r2SCAN-D4//ωB97X-D3(BJ) run on homogeneous gas-phase protolytic reaction between GeCl₄ and HN(CH₃)₂ producing GeCl₃N(CH₃)₂ and HCl finished: molar reaction enthalpy ΔrH at T = 298 K = 30.8 kJ/mol
r2SCAN+rVV10//PBE0-D3(BJ) run on gas-phase reaction CH2CHNCCH2 → CH2CNH + C2H2 (remark: not checked against measurements) finished: enthalpy change for the reaction at 298 K = 162.0 kJ/mol
CCSD(T)//ωB97X-D3(BJ) run on the gas-phase protolysis WH(O)F3 + H2 → WH2(O)F2 + HF (remark: the same calculation in ωB97M-V missed its lab check on transition metals' reaction enthalpies) finished: molar reaction enthalpy ΔrH at T = 298 K = 99.2 kJ/mol
PBE0-D3(BJ)//ωB97X-D3(BJ) run on protolysis reaction Ti(CH₃)Cl₃(g) + HN(CH₃)₂(g) → Ti(N(CH₃)₂)Cl₃(g) + CH₄(g) (remark: the same calculation in ωB97M-V missed its lab check on transition metals' reaction enthalpies) finished: molar reaction enthalpy ΔrH at T = 298 K = -129.3 kJ/mol
PW6B95-D3(BJ)//ωB97X-D3(BJ) run on the gas-phase addition MoOCl4 + HBr → Mo(OH)BrCl4 (remark: not checked against measurements) finished: molar reaction enthalpy ΔrH at T = 298 K = 61.9 kJ/mol
PBE0-D3(BJ)//ωB97X-D3(BJ) run on gas-phase oxidative addition of CH₃OH to Ir(Me-amd)(CO) to give IrH(Me-amd)(CH₃O)(CO), Me-amd: N,N'-dimethylacetamidinate (remark: the same calculation in ωB97M-V missed its lab check on transition metals' reaction enthalpies) finished: molar reaction enthalpy ΔrH at T = 298 K = -130.4 kJ/mol
ωB97M-V//ωB97X-D3(BJ) run on homogeneous gas-phase protolytic reaction between Ta(CH₃)₃Cl₂ and PH₃ producing Ta(CH₃)₂(PH₂)Cl₂ and CH₄ (remark: this method missed its lab check on transition metals' reaction enthalpies) finished: molar reaction enthalpy ΔrH at T = 298 K = -40.2 kJ/mol, molar Gibbs energy change on reaction at 100 °C and a pressure of 1 bar = -40.9 kJ/mol, molar Gibbs energy change on reaction at 200 °C and a pressure of 1 bar = -41.2 kJ/mol, molar Gibbs energy change on reaction at 300 °C and a pressure of 1 bar = -41.4 kJ/mol, molar Gibbs energy change on reaction at 400 °C and a pressure of 1 bar = -41.6 kJ/mol
r2SCAN-D4//ωB97X-D3(BJ) run on the gas-phase oxidative addition RhH(CO)3 + PH3 → RhH2(PH2)(CO)3 (remark: the same calculation in ωB97M-V missed its lab check on transition metals' reaction enthalpies) finished: molar reaction enthalpy ΔrH at T = 298 K = -30.0 kJ/mol
r2SCAN-D4//ωB97X-D3(BJ) run on bimolecular gas-phase abstraction step NH₂ + Nb(CH₃)₃Cl₂ → NH₃ + Nb(CH₂)(CH₃)₂Cl₂ (remark: the same calculation in ωB97M-V missed its lab check on transition metals' reaction enthalpies; a species has a lower, rearranged form) finished: molar reaction enthalpy ΔrH at T = 298 K = -44.4 kJ/mol
PBE0-D3(BJ)//ωB97X-D3(BJ) run on SiH₂ClCH₃ + SiH₄ → SiH₃Cl + SiH₃CH₃ (gas-phase ligand exchange) (remark: not checked against measurements) finished: molar reaction enthalpy ΔrH at T = 298 K = 11.5 kJ/mol
r2SCAN-D4//ωB97X-D3(BJ) run on insertion reaction Al(CH₃)₂Cl + GeH₂ → Al(GeH₂CH₃)(CH₃)Cl in the gas phase finished: molar reaction enthalpy ΔrH at T = 298 K = -177.2 kJ/mol
r2SCAN-D4//ωB97X-D3(BJ) run on homogeneous gas-phase protolytic reaction between AlH₂Cl and H₂ producing AlH₃ and HCl finished: molar reaction enthalpy ΔrH at T = 298 K = 159.1 kJ/mol